formula; space group; system; theory; remark; result
Pt3Ag2 (10-10) surface; P-3m1, #164; 9.5 Å thick layer; DFT (r2SCAN); -; surface energy 1.73 J/m2
BaPd2Al; R-3m; neutral Pd-on-Al antisite, 52-atom cell; MS0; -; density of states within about 0.4 eV of the Fermi level 0.435 states/eV per atom
YbCoNiSi2; F222; -; HSEsol; -; calculated band gap 0.00 eV
Mg15Rh3CuHg2; C2/m, #12; -; PET-OMAD-S (machine-learned potential); -; "transverse speed of sound in a polycrystal 2.296 km/s; elastic Debye temperature 283.9 K"
SrCu4Sn2 (101) surface; I4/mcm, #140; 14.0 Å thick layer; hybrid DFT (HSE06); doubtful: it includes the strain energy of another functional's geometry; surface energy 0.94 J/m2
ZrGeO4; C2/c; Sc substituting for Zr, 1 in 4; DFT (r2SCAN); -; "net spin moment of the cell 0.999 μB; largest spin moment on one atom 0.084 μB"
CuCdAlS3; Cm; -; PET-OMAD-S (machine-learned potential); without LO-TO splitting; highest zone-center phonon 457 cm-1
Pd2Al; -; (001) film, about 15 Å thick; vdW-DF3-opt1; doubtful; density of states within about 0.2 eV of the Fermi level 0.351 states/eV per atom
Ca3PdAl3Ge2 (10-10) surface; P-62m, #189; 12.0 Å thick layer; r²SCAN+SOC; -; work function 2.97 eV
Co2PtNi; I4/mmm, #139; -; WC; doubtful: it includes the strain energy of another functional's geometry; formation energy -0.04 eV/atom
BaMg5Ga2; Immm, #71; V_Ba⁰, pure-element reservoirs, 32-atom supercell; PET-OMat-S (machine-learned potential); -; formation energy 2.58 eV
In8P4As3Sb; P3m1; neutral In-on-As antisite (site 1 of 3), 48-atom cell, from the pure elements; OFR2; doubtful: it includes the strain energy of another functional's geometry; formation energy 2.05 eV
Ga5PAs4 (100) surface; Imm2, #44; 4.0 Å thick layer; PBEsol+D3(BJ); -; electron affinity 3.52 eV
Cd3ZnS4; Amm2, #38; V_Cd⁰ (site 1 of 2), supercell of 32 atoms; DFT-LDA; -; "net spin moment of the cell 0.000 μB; largest spin moment on one atom 0.000 μB"
MgScNiCu; F-43m, #216; -; PET-OMat-S (machine-learned potential); -; formation energy -0.27 eV/atom
Sc4CdGa11; Ama2, #40; well-separated dopants; DFT (PBEsol); -; "density of states within about 0.4 eV of the Fermi level 0.345 states/eV per atom; interaction energy of the pair (negative for attraction) 0.039 eV"